First-principles data

| formula | system | method | remark | result |
|---|---|---|---|---|
| melt-quenched amorphous O60In40 | S substitutional on O (SO), arithmetic mean over sites | HSE06 | this method missed its lab check; a learned potential made the glass; only 2 of 6 sites gave a value | vertical charge transition level above the VBM, charge 0 to +1 0.06 eV; vertical CTL (0 → +1) depth from the CBM 2.09 eV |
| amorphous MgAl2O4 | interstitial C, mean over sites | HSE06 | this method missed its lab check; a learned potential made the glass; only 2 of 6 sites gave a value | vertical charge transition level above the VBM, charge +2 to +3 -1.02 eV; vertical CTL (+2 → +3) depth from the CBM 6.27 eV; vertical charge transition level above the VBM, charge +2 to +1 5.17 eV; vertical CTL (+2 → +1) depth from the CBM -0.06 eV |
| melt-quenched amorphous O60Al40 | P substitutional on O (PO), arithmetic mean over sites | HSE06 | this method missed its lab check; a learned potential made the glass; often inside a band | vertical charge transition level above the VBM, charge +1 to 0 5.53 eV; vertical CTL (+1 → 0) depth from the CBM 0.02 eV |
| melt-quenched amorphous O45.45Si36.36N18.18 | As substitutional on Si (AsSi), arithmetic mean over sites | HSE06 | this method missed its lab check in oxides; a learned potential made the glass; HSE06 spreads holes too much in silica | vertical charge transition level above the VBM, charge +1 to 0 4.78 eV; vertical CTL (+1 → 0) depth from the CBM 0.67 eV; vertical charge transition level above the VBM, charge 0 to -1 3.86 eV; vertical CTL (0 → -1) depth from the CBM 1.60 eV |